First-principles data

rev-vdW-DF2 predicts that Ge2Po2TeS (Pm) (1 + 1 superlattice) has an average nearest-neighbor distance around Te (CN = 2) of 2.765 angstrom and an average nearest-neighbor distance around S (CN = 2) of 2.462 angstrom.